First-principles data

compound & symmetry & system & theory & resistivity ρ at 300 K [μΩ·cm] & observed \\
\hline
RhCu5 & R32 & - & PBEsol & 6.6 & - \\
Sc₄AsS₄ & I4/m & - & PBEsol & 31.0 & - \\
TiVC₂ & R3̄m & - & PBEsol & 22.8 & - \\
MgHf₂C & R3m & - & PBEsol & 27.1 & - \\
LaAu₂AgAl₂ & P3̄m1 & at the lattice parameters of SrAu₂AgAl₂ & PBEsol & 24.4 & - \\
ZrTa2VSi2 & Cm & - & PBEsol & 42.8 & - \\
RuNi & P3̄m1 & - & PBEsol & 13.4 & - \\
Cu₃Pt & Pmm2 & - & PBEsol & 3.9 & Cu3Pt (Fm-3m): resistivity = 1.8 μΩ cm (298 K, disordered, phonon part only) \\